Q: What does MACE-MPA-0 (machine-learned potential) give for the (110) surface of Rh2AgSi (space group P4/mmm) (8.1 Å film)?
A: The surface energy per unit area is 1.50 J/m2.

Task: estimate the MACE-MPA-0 (machine-learned potential) result for Co3Pt5 (space group P4/mmm) (remark: without LO-TO splitting).
Answer: highest phonon wavenumber at q = 0 (without LO–TO splitting) 222 cm⁻¹

Task: estimate the HISS+SOC result for the (100) surface of Sr2Ca2SbBiO (space group I4mm) (11.9 Å film) (remark: doubtful).
Answer: electron work function 3.08 eV

Q: What does PBEsol give for a neutral Br-on-Hg antisite (site 3 of 3) in Hg5O4Br2 (space group Ibam) (44-atom cell)?
A: The average displacement of first-nearest-neighbor atoms away from the defect site is -0.071 Å and the largest displacement magnitude among host-lattice atoms is 0.310 Å.

Q: What does r2SCAN give for Hf4GeSi (space group I422)?
A: The lattice constant a is 6.566 Å and the c lattice constant is 5.226 Å.

Task: estimate the LDA result for Pd substituting for Pt in Ba2PtZn2 (space group C2/m) (1 in 6).
Answer: N(E) within ~0.4 eV of EF 0.610 states/eV per atom

Task: estimate the HSE06+D3(BJ) result for Bi2Sb2STe5 (space group Cm).
Answer: calculated widest band gap in the vicinity of the Fermi level 0.702 eV and calculated E_gap (HOMO-LUMO) 0.702 eV

Task: estimate the r2SCAN result for the Ir4Pt5(100) surface (space group I4/mmm) (4.1-Å-thick slab).
Answer: surface energy per unit area 2.36 J/m2

Q: What does PBEsol give for the Ir4Rh5Ni(110) surface (space group P4/mmm) (3.8-Å-thick slab)?
A: The surface energy per unit area is 3.01 J/m2.

Task: estimate the HISS result for PbFCl-type CaHCl (space group P4/nmm).
Answer: calculated widest band gap in the vicinity of the Fermi level 5.569 eV and calculated E_gap (HOMO-LUMO) 5.569 eV

Task: estimate the r2SCAN result for Ta8VMo (space group Cm).
Answer: ρ_calc 15.28 g/cm^3, mean nearest-neighbour distance 2.771 Å, lattice constant a 13.43 Å, cell parameter along the b axis 4.612 Å, c lattice constant 5.646 Å and conventional unit-cell parameter β 97.78 degrees

Task: estimate the PBEsol result for a neutral Ba-site vacancy (V_{Ba}) in Ba2CaMoO6 (space group C2/m) (30 atoms/cell).
Answer: net spin magnetization integrated over the cell 2 μ_B and largest local spin magnetic moment μ_spin 0.462 μ_B

Task: estimate the r2SCAN result for Y4As2SbBi (space group P2/m).
Answer: volume 27.6 A^3/atom

Q: What does HSE12s give for the La3CoAl3Sn2(10-10) surface (space group P-62m) (6.4-Å-thick slab)?
A: The calculated band-gap energy is 0.00 eV.

Q: What does PET-OMAD-S (machine-learned potential) give for MgZrPd2 (space group P4/mmm)?
A: The min. optical phonon freq. at Γ (imag. as negative) is 95.61 cm⁻¹.

Q: What does PBEsol give for Lu5Ir2 (space group C2/c)?
A: The N(E) within ~0.4 eV of EF is 0.850 states/eV per atom.